compound  case  theory  remark  base-10 logarithm of the TiC(100)-to-SiO2 uptake rate ratio at 150 °C  base-10 logarithm of the TiC(100)-to-SiO2 uptake rate ratio at 250 °C  base-10 logarithm of the TiC(100)-to-SiO2 uptake rate ratio at 350 °C
bare TiC(100) vs. amorphous SiO2 (4.1 OH nm⁻²)  initial uptake of HfCl4 with no inhibitor, under 10 Pa of precursor  transition-state theory on optB88-vdW//r2SCAN+rVV10 (no better than guessing on published processes)  r2SCAN+rVV10 missed its lab check on sticking probabilities; first steps on ideal surfaces, not a film's selectivity; one patch of a glass that a learned potential made; the slab has a lower form; this approach missed its lab check on selectivity; uptake on TiC(100) may be too high  0.0  0.0  0.1